Calculated properties

gas-phase dissociation MoCp(CO) → MoCp + CO by r2SCAN-D4//ωB97X-D3(BJ) (remark: not checked against measurements; a ground state's spin is unsure) → bond dissociation energy (BDE) at 0 K 2.39 eV
the gas-phase dissociation LaBr → La + Br by r2SCAN-D4//ωB97X-D3(BJ) (remark: not checked against measurements; includes a large, rough spin-orbit shift; a ground state's spin is unsure; an atom's spin-orbit lowering may be too small) → bond dissociation energy (BDE) at 0 K 4.50 eV
gas-phase dissociation Ti(C5Me5)(OMe)2 → Ti(C5Me5)(OMe) + OCH3 by r2SCAN-D4//ωB97X-D3(BJ) (remark: not checked against measurements) → bond dissociation energy (BDE) at 0 K 4.45 eV
the gas-phase dissociation MgH(NMe2) → Mg(NMe2) + H by B2GP-PLYP-D3(BJ)//ωB97X-D3(BJ) (remark: not checked against measurements) → bond dissociation energy (BDE) at 0 K 2.85 eV
gas-phase dissociation SiH2(nPr) → SiH2 + nPr by PBE0-D3(BJ)//ωB97X-D3(BJ) (remark: not checked against measurements) → bond dissociation energy (BDE) at 0 K 2.75 eV
the gas-phase dissociation InCl2 → InCl + Cl by ωB97M-V//ωB97X-D3(BJ) (remark: not checked against measurements) → bond dissociation energy (BDE) at 0 K 1.87 eV
loss of one Zn atom from Zn(NiPr2) to give NiPr2 in the gas phase by PBE0-D3(BJ)//ωB97X-D3(BJ) (remark: not checked against measurements) → bond dissociation energy (BDE) at 0 K 0.47 eV
gas-phase dissociation Al(CH2SiMe3)Cl2 → Al(CH2SiMe3)Cl + Cl by PBE0-D3(BJ)//ωB97X-D3(BJ) (remark: not checked against measurements) → bond dissociation energy (BDE) at 0 K 4.98 eV
gas-phase dissociation SiCl3(NHtBu) → SiCl3 + NHtBu by B2GP-PLYP-D3(BJ)//ωB97X-D3(BJ) (remark: not checked against measurements) → bond dissociation energy (BDE) at 0 K 4.47 eV
unimolecular decomposition of Si(CF3)Cl2(g) to Si(CF3)Cl(g) and Cl(g) by PBE0-D3(BJ)//ωB97X-D3(BJ) (remark: not checked against measurements) → bond dissociation energy (BDE) at 0 K 3.41 eV
gas-phase dissociation AsMe2(NCO) → AsMe(NCO) + CH3 by CCSD(T)//ωB97X-D3(BJ) (remark: not checked against measurements) → bond dissociation energy (BDE) at 0 K 2.72 eV
gas-phase dissociation MoCp2H2 → MoCp2H + H by r2SCAN-D4//ωB97X-D3(BJ) (remark: not checked against measurements) → bond dissociation energy (BDE) at 0 K 2.77 eV
gas-phase dissociation GaMe2(OPh) → GaMe(OPh) + CH3 by ωB97M-V//ωB97X-D3(BJ) (remark: not checked against measurements) → bond dissociation energy (BDE) at 0 K 3.24 eV
the gas-phase dissociation Si(OMe)3(OAc) → Si(OMe)3 + OAc by r2SCAN-D4//ωB97X-D3(BJ) (remark: not checked against measurements) → bond dissociation energy (BDE) at 0 K 4.91 eV
unimolecular decomposition of CoClBr(g) to CoBr(g) and Cl(g) by ωB97M-V//ωB97X-D3(BJ) (remark: not checked against measurements) → bond dissociation energy (BDE) at 0 K 4.09 eV
gas-phase dissociation Ta(NtBu)H3 → Ta(NtBu)H2 + H by B2GP-PLYP-D3(BJ)//ωB97X-D3(BJ) (remark: not checked against measurements) → bond dissociation energy (BDE) at 0 K 3.38 eV
the gas-phase dissociation AlHEt → AlEt + H by PBE0-D3(BJ)//ωB97X-D3(BJ) (remark: not checked against measurements) → bond dissociation energy (BDE) at 0 K 2.05 eV
the gas-phase dissociation HfCpCl → HfCl + Cp by PBE0-D3(BJ)//ωB97X-D3(BJ) (remark: not checked against measurements; a ground state's spin is unsure) → bond dissociation energy (BDE) at 0 K 4.70 eV
unimolecular decomposition of AsH2I(g) to AsHI(g) and H(g) by B2GP-PLYP-D3(BJ)//ωB97X-D3(BJ) (remark: not checked against measurements) → bond dissociation energy (BDE) at 0 K 2.83 eV
gas-phase dissociation AlH2(OiPr) → AlH(OiPr) + H by r2SCAN-D4//ωB97X-D3(BJ) (remark: not checked against measurements) → bond dissociation energy (BDE) at 0 K 3.40 eV
the gas-phase dissociation MgCpH → MgCp + H by ωB97M-V//ωB97X-D3(BJ) (remark: not checked against measurements) → bond dissociation energy (BDE) at 0 K 3.15 eV
the gas-phase dissociation ZrH2Cl → ZrHCl + H by ωB97M-V//ωB97X-D3(BJ) (remark: not checked against measurements; a structure keeps a stray imaginary mode) → bond dissociation energy (BDE) at 0 K 3.14 eV
WH → W + H (gas phase) by r2SCAN-D4//ωB97X-D3(BJ) (remark: not checked against measurements; a ground state's spin is unsure) → bond dissociation energy (BDE) at 0 K 2.80 eV
gas-phase dissociation PMe3 → PMe2 + CH3 by ωB97M-V//ωB97X-D3(BJ) (remark: not checked against measurements) → bond dissociation energy (BDE) at 0 K 3.15 eV